Calculated properties

Compound & Space group & System & expt. & Functional & Result \\
\hline
antiperovskite Li3OBr & Pm-3m & - & - & r2SCAN+D4 & theoretical density 3.17 g cm⁻³; energy above the convex hull of competing phases 36 meV/atom \\
AsTeIO7 & No. 7 & - & - & r2SCAN+D4 & theoretical density 5.10 g cm⁻³ \\
calcium scandium technetium hydride CaScTcH6 & No. 216 & - & - & r2SCAN & theoretical density 3.79 g cm⁻³; energy above the convex hull of competing phases -60 meV/atom \\
platinum uranium oxide PtUO4 & No. 12 & - & - & r2SCAN & theoretical density 9.18 g cm⁻³; energy above the convex hull of competing phases 55 meV/atom; E_coh 6.02 eV/atom \\
Sr2Pt intermetallic & No. 62 & no spin & - & r2SCAN & theoretical density 5.79 g cm⁻³; E_coh 3.79 eV/atom; DOS at E_F 0.267 per eV per atom \\
K3WO3(PO4) & No. 12 & - & - & r2SCAN & theoretical density 3.97 g cm⁻³; energy above the convex hull of competing phases -11 meV/atom; E_coh 5.25 eV/atom \\
mercury vanadium oxide HgV2O6 & No. 12 & - & - & r2SCAN+rVV10 & theoretical density 6.11 g cm⁻³; energy above the convex hull of competing phases 6 meV/atom; E_coh 5.17 eV/atom \\
ordered Mg0.5Zn0.5Ni & No. 139 & - & - & r2SCAN & theoretical density 6.93 g cm⁻³; E_coh 3.30 eV/atom; DOS at E_F 0.27 per eV per atom \\
TiTa2 & I4/mmm & - & - & BEEF-vdW & theoretical density 12.66 g cm⁻³; DOS at E_F 2.08 per eV per atom \\
TaMo intermetallic & No. 129 & - & - & r2SCAN & theoretical density 13.77 g cm⁻³; energy above the convex hull of competing phases -46 meV/atom; E_coh 6.93 eV/atom; DOS at E_F 0.57 per eV per atom \\
MgTeSe & P213 & - & - & r2SCAN+rVV10 & theoretical density 5.00 g cm⁻³; energy above the convex hull of competing phases 126 meV/atom; E_coh 3.20 eV/atom \\
WAlB & Cmcm & - & - & r2SCAN & theoretical density 10.65 g cm⁻³; energy above the convex hull of competing phases -19 meV/atom; E_coh 6.24 eV/atom; DOS at E_F 0.19 per eV per atom \\
Y3H2Te3 & No. 166 & - & - & r2SCAN+rVV10 & theoretical density 6.17 g cm⁻³; E_coh 4.49 eV/atom; DOS at E_F 0.276 per eV per atom \\
Hg4(BF4)F & Cm & - & - & optB86b-vdW & theoretical density 7.47 g cm⁻³ \\
Cs3CdI4Cl & No. 140 & - & - & r2SCAN+rVV10 & theoretical density 4.42 g cm⁻³; energy above the convex hull of competing phases 42 meV/atom; E_coh 2.74 eV/atom \\
KH3Se2 & No. 8 & - & - & r2SCAN & theoretical density 2.36 g cm⁻³; energy above the convex hull of competing phases 44 meV/atom; E_coh 2.53 eV/atom \\
zircon-type ScAsO4 & I41/amd & - & - & r2SCAN+rVV10 & theoretical density 4.45 g cm⁻³; energy above the convex hull of competing phases -113 meV/atom; E_coh 5.64 eV/atom \\
RaAc2Te3S3 & P21/m & - & - & r2SCAN+rVV10 & theoretical density 7.02 g cm⁻³; energy above the convex hull of competing phases -11 meV/atom; E_coh 4.80 eV/atom; DOS at E_F 0.12 per eV per atom \\
MgTi3N4 & Pm-3m & - & - & r2SCAN & theoretical density 4.90 g cm⁻³; energy above the convex hull of competing phases 7 meV/atom; E_coh 6.13 eV/atom; DOS at E_F 0.24 per eV per atom \\
calcium cadmium nitride CaCdN & No. 129 & - & - & PBE & theoretical density 5.12 g cm⁻³; energy above the convex hull of competing phases 46 meV/atom; E_coh 3.05 eV/atom; DOS at E_F 0.44 per eV per atom \\
PtRhSeBr5 & No. 2 & - & - & r2SCAN+rVV10 & theoretical density 6.24 g cm⁻³; energy above the convex hull of competing phases 7 meV/atom; E_coh 3.21 eV/atom \\
lithium strontium rhenium oxide LiSr2ReO6 & No. 148 & - & - & r2SCAN & theoretical density 6.33 g cm⁻³; E_coh 5.55 eV/atom \\
YInP2Se6 & P21 & - & - & r2SCAN & theoretical density 4.64 g cm⁻³; energy above the convex hull of competing phases 80 meV/atom; E_coh 3.56 eV/atom \\
Sc2TcAg2 intermetallic & No. 123 & - & - & r2SCAN & theoretical density 7.45 g cm⁻³; energy above the convex hull of competing phases 99 meV/atom; E_coh 4.21 eV/atom; DOS at E_F 0.72 per eV per atom \\
rubidium zinc arsenide RbZn4As3 & No. 123 & - & - & r2SCAN & theoretical density 5.28 g cm⁻³ \\
PbLuCuSe2S & No. 62 & - & - & r2SCAN & theoretical density 7.41 g cm⁻³; energy above the convex hull of competing phases 19 meV/atom; E_coh 4.36 eV/atom \\
YH2Se2Br & P21/m & - & - & rev-vdW-DF2 & theoretical density 4.28 g cm⁻³; energy above the convex hull of competing phases 60 meV/atom \\
YNiF7 & P312 & - & - & r2SCAN+U & theoretical density 3.63 g cm⁻³ \\
PdBi & Cmcm & - & PdBi (sobolevskite, P63/mmc): density = 11.88 g/cm³ (X-ray density) & r2SCAN & theoretical density 12.19 g cm⁻³; energy above the convex hull of competing phases 47 meV/atom; E_coh 3.44 eV/atom; DOS at E_F 0.43 per eV per atom \\
BeCN2 & R3m & - & - & r2SCAN & theoretical density 2.33 g cm⁻³; energy above the convex hull of competing phases 149 meV/atom; E_coh 5.69 eV/atom \\
palladium titanium sulfide PdTiS2 & No. 156 & - & - & r2SCAN+rVV10 & theoretical density 5.21 g cm⁻³; energy above the convex hull of competing phases 157 meV/atom; E_coh 4.90 eV/atom \\
RbTlSe & P21/m & - & - & r2SCAN+rVV10 & theoretical density 5.58 g cm⁻³; energy above the convex hull of competing phases 13 meV/atom; E_coh 2.84 eV/atom \\